Calculated properties

Calculations on O_i in amorphous InGaZnO4 with a low mass density of 5.24 g/cm³ (at a site where it rests at charge 0 as a peroxide ion, with O bonded to Ga at 1.99 Å, In at 2.21 Å, and O bonded to Zn at 2.07 Å, In at 2.25 Å, Zn at 2.29 Å) with DD-PBE0 (remark: a learned potential made the glass; not checked against measurements, and a related check on crystals missed; a single hole may be bound too weakly; one site in one model; a lower form of another sort isn't counted) yield a (-1/0) level's depth below the conduction band minimum of 0.82 eV and a (-1/0) level relative to the valence band maximum of 2.91 eV.